DFT results

1. InGaPSb in Cc, #9: SCAN (remark: doubtful: it includes the strain energy of another functional's geometry) mixing energy relative to In<sub>2</sub>PSb and Ga<sub>2</sub>PSb in the I-42d structure 8.443 meV atom⁻¹
2. TlTeH in P-1, #2: TASK (remark: doubtful: the gap is so narrow that the bands may be inverted) directional harmonic mean hole mass ⟨1/m<sub>h</sub>*⟩⁻¹ 1.419 m_0
3. lanthanum titanium niobium germanide La<sub>2</sub>TiNbGe<sub>2</sub> in P-4m2, #115, (001)-plane biaxial strain: +2%: PBEsol+DMFT theoretical bandgap 0.00 eV
4. Mg<sub>4</sub>Rh<sub>3</sub>Ir intermetallic in R-3m, #166: revTPSS E<sub>f</sub> -0.31 eV atom⁻¹
5. Be<sub>4</sub>Zn<sub>4</sub>S<sub>7</sub>Se in P3m1, #156: HSE06 hybrid DFT theoretical bandgap 3.85 eV
6. ordered Sn<sub>0.125</sub>Si<sub>0.875</sub> in R3m, #160: r2SCAN meta-GGA (remark: doubtful: the gap is so narrow that the bands may be crossed or inverted) theoretical minimum direct band gap 0.702 eV
7. NbV<sub>2</sub>Mo<sub>3</sub> intermetallic in C2/m, #12: PET-OMAD-S (machine-learned potential) volume 14.9 Å^3/atom
8. hexagonal gallium(II) sulfide, under +3.6% shear between [1-100] and [0001]: HSE06+D3 theoretical bandgap 2.52 eV [measured: unstrained GaS (P63/mmc): band gap = 2.5 eV]